First-principles data

## PdRhLaSbAs (P4/nmm)
r2SCAN results
imaginary dielectric function ε<sub>2</sub> (interband only) at 0.5 eV: 50
imaginary dielectric function ε<sub>2</sub> (interband only) at 0.75 eV: 29
imaginary dielectric function ε<sub>2</sub> (interband only) at 1 eV: 23
imaginary dielectric function ε<sub>2</sub> (interband only) at 1.25 eV: 20
imaginary dielectric function ε<sub>2</sub> (interband only) at 1.5 eV: 13
imaginary dielectric function ε<sub>2</sub> (interband only) at 2 eV: 10

## CrMo<sub>14</sub>V (P4/mmm)
r2SCAN results
imaginary dielectric function ε<sub>2</sub> (interband only) at 3 eV: 24
imaginary dielectric function ε<sub>2</sub> (interband only) at 5 eV: 18

## MgHfZn11 (C2/m)
r2SCAN results
imaginary dielectric function ε<sub>2</sub> (interband only) at 0.5 eV: 55
imaginary dielectric function ε<sub>2</sub> (interband only) at 0.75 eV: 44
imaginary dielectric function ε<sub>2</sub> (interband only) at 1 eV: 42
imaginary dielectric function ε<sub>2</sub> (interband only) at 1.25 eV: 35
imaginary dielectric function ε<sub>2</sub> (interband only) at 1.5 eV: 34
imaginary dielectric function ε<sub>2</sub> (interband only) at 2 eV: 38

## Zn<sub>2</sub>IrCa (Cmcm)
r2SCAN results
imaginary dielectric function ε<sub>2</sub> (interband only) at 0.5 eV: 52
imaginary dielectric function ε<sub>2</sub> (interband only) at 0.75 eV: 39
imaginary dielectric function ε<sub>2</sub> (interband only) at 1 eV: 33
imaginary dielectric function ε<sub>2</sub> (interband only) at 1.25 eV: 26
imaginary dielectric function ε<sub>2</sub> (interband only) at 1.5 eV: 23
imaginary dielectric function ε<sub>2</sub> (interband only) at 2 eV: 25

## Al<sub>2</sub>ZnMg<sub>3</sub>Y<sub>3</sub> (P-62m)
r2SCAN results
imaginary dielectric function ε<sub>2</sub> (interband only) at 0.5 eV: 50
imaginary dielectric function ε<sub>2</sub> (interband only) at 0.75 eV: 49
imaginary dielectric function ε<sub>2</sub> (interband only) at 1 eV: 39
imaginary dielectric function ε<sub>2</sub> (interband only) at 1.25 eV: 33
imaginary dielectric function ε<sub>2</sub> (interband only) at 1.5 eV: 30
imaginary dielectric function ε<sub>2</sub> (interband only) at 2 eV: 27

## Ta2AuC (P63/mmc)
r2SCAN results
imaginary dielectric function ε<sub>2</sub> (interband only) at 3 eV: 18
imaginary dielectric function ε<sub>2</sub> (interband only) at 5 eV: 9.1

## Pd<sub>9</sub>TaSb<sub>2</sub> (P4/mmm)
r2SCAN results
imaginary dielectric function ε<sub>2</sub> (interband only) at 3 eV: 16
imaginary dielectric function ε<sub>2</sub> (interband only) at 5 eV: 7.5

## Mg2Au4Zn3 (C2/m)
r2SCAN results
imaginary dielectric function ε<sub>2</sub> (interband only) at 0.5 eV: 99
imaginary dielectric function ε<sub>2</sub> (interband only) at 0.75 eV: 57
imaginary dielectric function ε<sub>2</sub> (interband only) at 1 eV: 36
imaginary dielectric function ε<sub>2</sub> (interband only) at 1.25 eV: 28
imaginary dielectric function ε<sub>2</sub> (interband only) at 1.5 eV: 24
imaginary dielectric function ε<sub>2</sub> (interband only) at 2 eV: 14

## Rh<sub>6</sub>LaSb<sub>4</sub> (P-6m2)
r2SCAN results
imaginary dielectric function ε<sub>2</sub> (interband only) at 0.5 eV: 29
imaginary dielectric function ε<sub>2</sub> (interband only) at 0.75 eV: 27
imaginary dielectric function ε<sub>2</sub> (interband only) at 1 eV: 23
imaginary dielectric function ε<sub>2</sub> (interband only) at 1.25 eV: 22
imaginary dielectric function ε<sub>2</sub> (interband only) at 1.5 eV: 23
imaginary dielectric function ε<sub>2</sub> (interband only) at 2 eV: 22

## RuTa<sub>2</sub>Hf<sub>2</sub> (I4/mmm)
r2SCAN results
imaginary dielectric function ε<sub>2</sub> (interband only) at 0.5 eV: 67
imaginary dielectric function ε<sub>2</sub> (interband only) at 0.75 eV: 48
imaginary dielectric function ε<sub>2</sub> (interband only) at 1 eV: 34
imaginary dielectric function ε<sub>2</sub> (interband only) at 1.25 eV: 23
imaginary dielectric function ε<sub>2</sub> (interband only) at 1.5 eV: 19
imaginary dielectric function ε<sub>2</sub> (interband only) at 2 eV: 20

## PtMn<sub>3</sub>N antiperovskite
r2SCAN results
imaginary dielectric function ε<sub>2</sub> (interband only) at 3 eV: 15
imaginary dielectric function ε<sub>2</sub> (interband only) at 5 eV: 8.7

## Pt<sub>2</sub>LaO<sub>4</sub> (I4<sub>1</sub>/a)
r2SCAN results
imaginary dielectric function ε<sub>2</sub> (interband only) at 3 eV: 1.1
imaginary dielectric function ε<sub>2</sub> (interband only) at 5 eV: 2.8